{"formula": "amorphous phase of In-Ga-Zn-O with 3:1:2 cation stoichiometry", "case": "O atom (bonded to 1 In and 2 Ga; to 1 In and 3 Ga without the defect; 2.21 Å from the defect) at an O vacancy holding one H (charge +1; as H on metal; the missing O was bonded to 2 In and 1 Ga; nearest metals In at 2.0 Å, In at 2.4 Å, Ga at 2.4 Å, Ga at 3.2 Å and Zn at 3.5 Å)", "xc": "LAK on r2SCAN geometries", "remark": "such values missed their lab check; a learned potential made the glass", "quadrupole coupling C_Q of ¹⁷O [MHz]": 3.24}